Computed values

Li4NH, (001) surface slab, about 10 Å thick, with Na for the outermost Li by GGA-PBEsol -> out-of-plane distance between the outermost atoms 9.828 angstrom, distance from a substituted site to the nearest host atom in the film 2.215 angstrom